triclinic FeO₂H (#2) by r²SCAN+U -> density ρ 4.17 g/cm^3, ΔE vs. competing phases 70 meV atom⁻¹ [experimental value: FeO2H (goethite, Pnma): density 4.28 g/cm³ (natural mineral, given as specific gravity)]
rutile-type CrO₂ by DFT (r2SCAN) -> density ρ 4.94 g/cm^3, ΔE vs. competing phases -26 meV atom⁻¹, cohesive energy per atom 5.24 eV atom⁻¹, DOS at EF 0.14 per eV per atom [experimental value: density 4.8 g/cm³ (powder), cohesive energy 5.16 eV per atom]
rhombohedral NiTe (#160) by DFT (r2SCAN) -> density ρ 8.09 g/cm^3, ΔE vs. competing phases 4 meV atom⁻¹, cohesive energy per atom 3.65 eV atom⁻¹, DOS at EF 0.53 per eV per atom [experimental value: NiTe (P63/mmc): cohesive energy 660 kJ/mol (heats of formation); NiTe (imgreite, P63/mmc): density 8.47 g/cm³ (calculated from X-ray cell)]
ZnCN2 (I-42d) by r²SCAN+rVV10 -> density ρ 3.41 g/cm^3, ΔE vs. competing phases -122 meV atom⁻¹, cohesive energy per atom 4.90 eV atom⁻¹
monoclinic Zn₃Mg₂TeS₄ (#4) by DFT (r2SCAN) -> density ρ 3.70 g/cm^3, ΔE vs. competing phases 42 meV atom⁻¹, cohesive energy per atom 3.32 eV atom⁻¹
hexagonal CuRa₄AsS₃ (#194) by DFT (r2SCAN) -> density ρ 6.37 g/cm^3, ΔE vs. competing phases 17 meV atom⁻¹, cohesive energy per atom 4.14 eV atom⁻¹
C1b SnAuMn by DFT (r2SCAN) -> density ρ 9.64 g/cm^3, ΔE vs. competing phases -28 meV atom⁻¹, cohesive energy per atom 3.56 eV atom⁻¹, DOS at EF 0.28 per eV per atom
monoclinic VTa₁₂O₃₃ (#5) by DFT (r2SCAN) -> density ρ 7.24 g/cm^3, ΔE vs. competing phases 25 meV atom⁻¹, cohesive energy per atom 7.22 eV atom⁻¹, DOS at EF 0.18 per eV per atom
cubic PdTi₆Ge (#200) by DFT (r2SCAN) -> density ρ 6.05 g/cm^3, ΔE vs. competing phases 21 meV atom⁻¹, cohesive energy per atom 4.91 eV atom⁻¹, DOS at EF 1.07 per eV per atom
tetragonal CuNi₂Si (#139) by DFT (PBEsol) -> density ρ 8.13 g/cm^3, ΔE vs. competing phases 60 meV atom⁻¹, DOS at EF 0.51 per eV per atom
NaPd3 (Pm-3m) by DFT (r2SCAN) -> density ρ 9.09 g/cm^3, cohesive energy per atom 3.36 eV atom⁻¹, DOS at EF 0.969 per eV per atom
rhombohedral PtRu₃ (#166) by DFT (r2SCAN) -> density ρ 14.81 g/cm^3, ΔE vs. competing phases 32 meV atom⁻¹, DOS at EF 1.09 per eV per atom
monoclinic Pt₂ReTa₄ (#11) by DFT (r2SCAN) -> density ρ 18.55 g/cm^3, ΔE vs. competing phases 139 meV atom⁻¹, cohesive energy per atom 7.68 eV atom⁻¹, DOS at EF 0.68 per eV per atom
rhombohedral TlSbS₂ (#148) by DFT (r2SCAN) -> density ρ 5.60 g/cm^3, ΔE vs. competing phases 23 meV atom⁻¹, cohesive energy per atom 3.03 eV atom⁻¹ [experimental value: TlSbS2 (weissbergite, P-1): density 5.79 g/cm³]
cubic Pt₆Ba₄O₁₉ (#197) by DFT (r2SCAN) -> density ρ 8.09 g/cm^3, ΔE vs. competing phases 11 meV atom⁻¹, cohesive energy per atom 4.65 eV atom⁻¹, DOS at EF 0.32 per eV per atom
rhombohedral Zr₄O₄Se₃S (#146) by DFT (r2SCAN) -> density ρ 5.89 g/cm^3, ΔE vs. competing phases 28 meV atom⁻¹, cohesive energy per atom 6.39 eV atom⁻¹